Task: estimate the rSCAN result for CsLaIrO4 (I4mm) (on the lattice of RbLaIrO4).
Answer: electronic DOS in a window of about ±0.2 eV centered on the Fermi energy 0.578 states/eV per atom

As measured, Fe (Im-3m) has a Young's modulus of 197 GPa (refined iron). As measured, Fe (α, Im-3m) has a shear modulus of 82 GPa (293 K).
Task: estimate the r2SCAN result for Fe (Fm-3m, cubic) (remark: doubtful).
Answer: electronic DOS in a window of about ±0.2 eV centered on the Fermi energy 1.593 states/eV per atom, avg. Fermi velocity v_F 3.791 10⁵ m/s, Voigt–Reuss–Hill shear modulus 184.3 GPa, VRH Young's modulus 463.0 GPa, stiffness matrix element C11 457.1 GPa and stiffness matrix element C12 245.7 GPa

Task: estimate the PBE result for intermetallic SrInBi (P63/mmc, hexagonal) (fixed SrAgBi cell).
Answer: electronic DOS in a window of about ±0.2 eV centered on the Fermi energy 0.585 states/eV per atom

Q: What does RPBE give for SrAl2Si2 (strontium aluminum silicide) (P-3m1, trigonal)?
A: The electronic DOS in a window of about ±0.2 eV centered on the Fermi energy is 0.122 states/eV per atom.